{"formula": "La4BiSe3", "sg": "Pmmm, orthorhombic", "xc": "r²SCAN+rVV10", "ε1 at 633 nm": 3.5, "imaginary part of the dielectric function at 633 nm": 3.9}
{"formula": "Sb4As3Se", "sg": "Pm, monoclinic", "xc": "r²SCAN+rVV10", "ε1 at 633 nm": -17, "imaginary part of the dielectric function at 633 nm": 41}
{"formula": "CaMgAg6", "sg": "Pmm2, orthorhombic", "xc": "r2SCAN", "ε1 at 633 nm": -18, "imaginary part of the dielectric function at 633 nm": 6.3}
{"formula": "Y2ZrIr2", "sg": "Immm, orthorhombic", "xc": "r2SCAN", "ε1 at 633 nm": -1.4, "imaginary part of the dielectric function at 633 nm": 21}